Computed values

* the reaction WO2Cl2(g) + 3 HCOOH(g) → W(s) + 3 CO2(g) + 2 HCl(g) + 2 H2O(g): ωB97M(2) with measured sublimation enthalpies (remark: the same calculation in ωB97M-V missed its lab check) reaction enthalpy at 298 K 0.34 eV